First-principles data

With r²SCAN, we obtain for the point defect O_P in zincblende boron phosphide (space group No. 216) (q = +1) a displacement of O from the lattice site of 0.35 Å.